Calculated properties

| formula | space group | case | functional | remark | result |
|---|---|---|---|---|---|
| GeO2 | I-4m2 | at 600 K | r2SCAN meta-GGA | - | lattice thermal conductivity within one 100 nm grain (a) 2.6 W/(m K); lattice thermal conductivity within one 100 nm grain (b) 2.6 W/(m K); lattice thermal conductivity within one 100 nm grain (c) 6.0 W/(m K) |
| Al11PtY | C2/m, no. 12 | - | r2SCAN meta-GGA | - | field gradient Vzz (Pt) 4.40 ×10²¹ V/m²; field gradient's asymmetry (Pt) 0.81 |
| C14H16N2O8Zn | P-1 | - | r²SCAN with spin–orbit coupling | - | undoped conductivity over relaxation time (900 K) 3.8e-05 ×10¹⁸ per Ω m s |
| CuCoTi2 | P4/mmm, no. 123 | - | r²SCAN with spin–orbit coupling | - | magnetic anisotropy constant -0.036 MJ/m³; magnetic anisotropy energy -0.012 meV per magnetic atom |
| m-HfO2 | - | O interstitial next to W on the Hf site (O_i–W_Hf) | r2SCAN meta-GGA | W_Hf–O_i(+2) is lower with its parts further apart | transition level above valence band (+4/+2) -0.17 eV |
| SnCo2Ti2 | R-3m, no. 166 | - | r2SCAN meta-GGA | - | mean spins by Hirshfeld partitioning (Co) 1.28 μB |
| cubic In2O3 | - | Fe on the In site (Fe_In), at (0, 0, 0) on Wyckoff site 8a, growth optimized to form this defect | r²SCAN with HSE06 band edges | - | formation energy with Fermi level at valence band top (charge +1) -0.78 eV |
| TiCaTeO6 | P312, no. 149 | Nb on the Ti site (Nb_Ti), at the defect's most favorable μ limit | r²SCAN with HSE06 band edges | - | formation energy with Fermi level in mid gap 0.01 eV |